We ran a mean-field microkinetic model on RPBE//rev-vdW-DF2 (worse than guessing on published processes) on thermal ALD of W on W(110) from WF6, then NH3, then H2 (doses: 10 Pa for 2 s then 100 Pa for 10 s then 100 Pa for 10 s, with 5 s purges) (remark: this model missed its lab check; saturation is unsure, as dense layers rebuild the surface; no growth of W; that may be false, as this functional puts deposition too far uphill) and found that its net W growth per cycle (100 °C) is 0.00 atoms/nm².